## dehydrated a-SiO2 (1.4 free OH nm⁻², strained and exposed Si), (tert-butyl)phosphine adsorbed, 1.45 nm² of surface per supercell
rev-vdW-DF2//r2SCAN+rVV10 results
remark: not checked against measurements; one patch of a glass that a learned potential made; the slab has a lower form
adsorption energy of the intact molecule, negative when bound: -1.18 eV